1. Ga-Zn-O in the amorphous phase (Ga:Zn at. ratio 1:5), O atom (neighbours Zn at 1.97 Å (which has 3 O), Zn at 1.98 Å (4 O), Zn at 1.98 Å (3 O), Zn at 1.98 Å (4 O); 2.65 Å from the defect) at an O vacancy (charge 0; the missing O was bonded to 4 Zn; nearest metals Zn at 1.5 Å, Zn at 1.8 Å, Zn at 1.9 Å, Zn at 2.5 Å and Zn at 3.3 Å), 1 eV broadening, energy scale calibrated to ZnO's measured peak: LAK with a full core hole on r²SCAN geometries (remark: such values missed their lab check; a learned potential made the glass) O K-edge absorption onset at a cross section of 0.25 Mb 531.61 eV, intensity-weighted mean energy of the O K-edge absorption (528–548 eV) 538.82 eV, position of the 1st of 3 absorption peaks at the O K edge 533.1 eV, O K-edge XAS peak position (peak 2 of 3) 538.0 eV, position of the 3rd of 3 oxygen K-edge X-ray absorption peaks 542.9 eV
2. amorphous In-Ga-Zn oxide (In:Ga:Zn = 2:3:1), O atom (neighbours Ga at 1.87 Å (which has 4 O), Ga at 1.93 Å (4 O), Ga at 1.94 Å (5 O); 2.69 Å from the defect) at an O vacancy (charge +2; the missing O was bonded to 1 In, 2 Ga and 1 Zn; nearest metals Zn at 2.2 Å, Ga at 2.3 Å, Ga at 2.3 Å, In at 2.5 Å and Ga at 3.3 Å), 1 eV broadening, energy scale calibrated to ZnO's measured peak: LAK with a full core hole on r²SCAN geometries (remark: such values missed their lab check; a learned potential made the glass; includes a lasting rearrangement of the glass) O K-edge absorption onset at a cross section of 0.25 Mb 532.66 eV, intensity-weighted mean energy of the O K-edge absorption (528–548 eV) 538.85 eV, position of the 1st of 3 absorption peaks at the O K edge 535.3 eV, O K-edge XAS peak position (peak 2 of 3) 538.7 eV, position of the 3rd of 3 oxygen K-edge X-ray absorption peaks 546.2 eV
3. amorphous phase of InGaZnO4 (270 K/ps quench), O atom (neighbours Zn at 1.85 Å (which has 3 O), In at 2.03 Å (4 O), In at 2.22 Å (6 O); 3.19 Å from the defect) at an O vacancy (charge +2; the missing O was bonded to 2 In and 1 Zn; nearest metals Zn at 2.0 Å, In at 2.0 Å, In at 2.6 Å, Ga at 3.1 Å and Ga at 3.2 Å), 1 eV broadening, energy scale calibrated to ZnO's measured peak: r²SCAN with half a core hole (remark: such values missed their lab check; a learned potential made the glass) O K-edge absorption onset at a cross section of 0.25 Mb 530.83 eV, intensity-weighted mean energy of the O K-edge absorption (528–548 eV) 538.50 eV, position of the 1st of 3 absorption peaks at the O K edge 533.9 eV, O K-edge XAS peak position (peak 2 of 3) 539.9 eV, position of the 3rd of 3 oxygen K-edge X-ray absorption peaks 543.7 eV
4. amorphous oxide with a metal composition of In:Ga:Zn = 3:2:1, O atom (neighbours Ga at 1.90 Å (which has 5 O), Zn at 1.99 Å (5 O), In at 2.10 Å (6 O); 2.47 Å from the defect) at an O vacancy (charge 0; the missing O was bonded to 1 In and 2 Ga; nearest metals Ga at 1.5 Å, Ga at 1.7 Å, In at 2.7 Å, Ga at 3.3 Å and Zn at 3.6 Å), 1 eV broadening, energy scale calibrated to ZnO's measured peak: LAK with a full core hole on r²SCAN geometries (remark: such values missed their lab check; a learned potential made the glass) O K-edge absorption onset at a cross section of 0.25 Mb 531.53 eV, intensity-weighted mean energy of the O K-edge absorption (528–548 eV) 538.37 eV, position of the 1st of 2 absorption peaks at the O K edge 534.3 eV, O K-edge XAS peak position (peak 2 of 2) 539.3 eV
5. a-Ga2O3, O atom (neighbours Ga at 1.83 Å (which has 4 O), Ga at 1.85 Å (4 O), Ga at 1.86 Å (5 O); 2.79 Å from the defect) at an O vacancy (charge +2; the missing O was bonded to 2 Ga; nearest metals Ga at 2.5 Å, Ga at 2.9 Å, Ga at 3.2 Å, Ga at 3.4 Å and Ga at 3.6 Å), 1 eV broadening, energy scale calibrated to ZnO's measured peak: r²SCAN with a full core hole (remark: such values missed their lab check; a learned potential made the glass; includes a lasting rearrangement of the glass) O K-edge absorption onset at a cross section of 0.25 Mb 533.46 eV, intensity-weighted mean energy of the O K-edge absorption (528–548 eV) 538.98 eV, position of the 1st of 3 absorption peaks at the O K edge 535.0 eV, O K-edge XAS peak position (peak 2 of 3) 537.4 eV, position of the 3rd of 3 oxygen K-edge X-ray absorption peaks 541.3 eV
6. In-Zn-O in the amorphous phase (In:Zn at. ratio 2:1), O atom (neighbours Zn at 1.94 Å (which has 4 O), Zn at 1.95 Å (4 O), In at 2.08 Å (5 O)), defect-free, quenched sample 7, 1 eV broadening, energy scale calibrated to ZnO's measured peak: r²SCAN with a full core hole (remark: such values missed their lab check; a learned potential made the glass) O K-edge absorption onset at a cross section of 0.25 Mb 531.30 eV, intensity-weighted mean energy of the O K-edge absorption (528–548 eV) 538.46 eV, position of the 1st of 3 absorption peaks at the O K edge 533.7 eV, O K-edge XAS peak position (peak 2 of 3) 538.4 eV, position of the 3rd of 3 oxygen K-edge X-ray absorption peaks 547.3 eV
7. amorphous oxide with a metal composition of In:Ga:Zn = 1:4:1, O atom (neighbours Ga at 1.87 Å (which has 4 O), Ga at 1.89 Å (5 O), Ga at 2.14 Å (6 O)), defect-free, quenched sample 6, 1 eV broadening, energy scale calibrated to ZnO's measured peak: r²SCAN with half a core hole (remark: such values missed their lab check; a learned potential made the glass) O K-edge absorption onset at a cross section of 0.25 Mb 532.05 eV, intensity-weighted mean energy of the O K-edge absorption (528–548 eV) 538.99 eV, position of the 1st of 4 absorption peaks at the O K edge 534.1 eV, O K-edge XAS peak position (peak 2 of 4) 537.6 eV, position of the 3rd of 4 oxygen K-edge X-ray absorption peaks 539.3 eV, energy of the 4th of 4 peaks in the oxygen K-edge X-ray absorption spectrum 546.0 eV
8. amorphous oxide with a metal composition of In:Ga:Zn = 2:1:3, O atom (neighbours Ga at 1.90 Å (which has 4 O), Zn at 2.00 Å (4 O), Zn at 2.08 Å (4 O), In at 2.45 Å (6 O), Zn at 2.50 Å (5 O)), defect-free, quenched sample 4, 1 eV broadening, energy scale calibrated to ZnO's measured peak: r²SCAN with half a core hole (remark: such values missed their lab check; a learned potential made the glass) O K-edge absorption onset at a cross section of 0.25 Mb 532.29 eV, intensity-weighted mean energy of the O K-edge absorption (528–548 eV) 538.42 eV, position of the 1st of 2 absorption peaks at the O K edge 535.0 eV, O K-edge XAS peak position (peak 2 of 2) 537.5 eV
9. Ga-Zn-O in the amorphous phase (Ga:Zn at. ratio 1:1), O atom (neighbours Ga at 1.87 Å (which has 5 O), Zn at 1.93 Å (4 O), Zn at 2.00 Å (3 O); 3.2 Å from the defect) at an O vacancy (charge 0; the missing O was bonded to 1 Ga and 3 Zn; nearest metals Zn at 1.6 Å, Zn at 1.6 Å, Zn at 1.9 Å, Ga at 2.2 Å and Ga at 3.2 Å), 1 eV broadening, energy scale calibrated to ZnO's measured peak: r²SCAN with half a core hole (remark: such values missed their lab check; a learned potential made the glass) O K-edge absorption onset at a cross section of 0.25 Mb 531.70 eV, intensity-weighted mean energy of the O K-edge absorption (528–548 eV) 538.80 eV, position of the 1st of 2 absorption peaks at the O K edge 535.5 eV, O K-edge XAS peak position (peak 2 of 2) 546.7 eV
10. Ga-Zn-O in the amorphous phase (Ga:Zn at. ratio 5:1), O atom (neighbours Ga at 1.80 Å (which has 4 O), Ga at 1.87 Å (5 O), Ga at 2.12 Å (6 O)), defect-free, quenched sample 7, 1 eV broadening, energy scale calibrated to ZnO's measured peak: r²SCAN with a full core hole (remark: such values missed their lab check; a learned potential made the glass) O K-edge absorption onset at a cross section of 0.25 Mb 532.50 eV, intensity-weighted mean energy of the O K-edge absorption (528–548 eV) 538.87 eV, position of the 1st of 3 absorption peaks at the O K edge 535.1 eV, O K-edge XAS peak position (peak 2 of 3) 540.6 eV, position of the 3rd of 3 oxygen K-edge X-ray absorption peaks 544.9 eV
11. In-Ga-O in the amorphous phase (In:Ga at. ratio 2:1), O atom (neighbours In at 2.06 Å (which has 6 O), In at 2.09 Å (5 O), In at 2.12 Å (6 O), In at 2.36 Å (6 O)), defect-free, quenched sample 4, 1 eV broadening, energy scale calibrated to ZnO's measured peak: r²SCAN with half a core hole (remark: such values missed their lab check; a learned potential made the glass) O K-edge absorption onset at a cross section of 0.25 Mb 531.57 eV, intensity-weighted mean energy of the O K-edge absorption (528–548 eV) 538.79 eV, position of the 1st of 4 absorption peaks at the O K edge 533.3 eV, O K-edge XAS peak position (peak 2 of 4) 536.5 eV, position of the 3rd of 4 oxygen K-edge X-ray absorption peaks 539.7 eV, energy of the 4th of 4 peaks in the oxygen K-edge X-ray absorption spectrum 545.2 eV
12. amorphous oxide with a metal composition of In:Ga:Zn = 5:1:6, O atom (neighbours Zn at 1.91 Å (which has 4 O), Zn at 1.97 Å (5 O), Zn at 2.05 Å (5 O), In at 2.06 Å (5 O)), defect-free, quenched sample 5, 1 eV broadening, energy scale calibrated to ZnO's measured peak: r²SCAN with a full core hole (remark: such values missed their lab check; a learned potential made the glass) O K-edge absorption onset at a cross section of 0.25 Mb 531.90 eV, intensity-weighted mean energy of the O K-edge absorption (528–548 eV) 538.69 eV, position of the 1st of 2 absorption peaks at the O K edge 535.2 eV, O K-edge XAS peak position (peak 2 of 2) 537.4 eV